We ran DFT (PBEsol) on a (110)-oriented surface of zinc-blende Sn₀.₅Ge₀.₅ (6.5 Å film, hydrogen-capped) and found that its surface formation energy with respect to the bulk and H₂ molecules is 0.415 J/m^2.

When a (001)-oriented surface of diamond cubic Si (6.8 Å film, hydrogen-capped) is calculated with DFT-LDA, the surface formation energy with respect to the bulk and H₂ molecules is 0.352 J/m^2.